Simulation summary

- Cs2AgPbBr5Cl (I4mm): LDA atomic volume 33 Å³ per atom
- Sn₃InAg₄Ba₂ (P-4m2): HSE06 atomic volume 27 Å³ per atom